DFT results

MgBeGe2P4 (space group I-4), -2.4% biaxial strain in the (001) plane by DFT (r2SCAN) => low-frequency dielectric constant 11.0
monoclinic Rb2BiSbO4 (space group C2), uniaxial ε_[100] = +3%, ε_⊥ = 0 by DFT (PBEsol) => low-frequency dielectric constant 12.0
cubic Ba2ZrTiO6 (space group Fm-3m) by DFT (PBEsol) (remark: doubtful: two programs disagree under PBEsol) => low-frequency dielectric constant 115.7
monoclinic ScBiSe3 (space group P2_1/m) by DFT (PBEsol) (remark: doubtful) => low-frequency dielectric constant 31.7